First-principles data

## 4H-silicon carbide (space group P6₃mc), complex formed by a silicon-on-carbon antisite defect and vanadium substituting for silicon, 4H polytype, charge -1, spin 1, on the quasi-cubic site of C and the quasi-cubic site of Si, about C3v symmetry, nucleus: V with 4 C at 2.00 to 2.42 Å and 4 Si at 2.28 to 2.65 Å, part of the defect and with the most spin
DD-PBE0 on HSE06 geometries results
net spin on the atom (in its Voronoi cell): 1.636 electrons